Task: estimate the DFT (PBEsol) result for rhombohedral Na₂CsSb (R3̄m, no. 166).
Answer: formation energy -0.40 eV atom⁻¹

Task: estimate the r2SCAN meta-GGA result for cubic Ag₄AuEr (F4̄3m, no. 216) (remark: not the ground state).
Answer: magnetic moment 0.46 μB/atom

Task: estimate the PET-OMat-S (machine-learned potential) result for cubic Cu₃Cr (Pm3̄m, no. 221) (remark: not the ground state; without LO-TO splitting).
Answer: ω_max(Γ) 256 1/cm

Q: What does DFT (PBEsol) give for tetragonal NiCs₂F₄ (I4/mmm, no. 139)?
A: The bulk elastic modulus is 35 GPa.